Simulation summary

Task: estimate the LDA result for V2SeS3H2 [Pm] (remark: doubtful: it includes the strain energy of another functional's geometry).
Answer: energy of mixing from VSe2H and VS2H in the R3m structure -0.710 meV/atom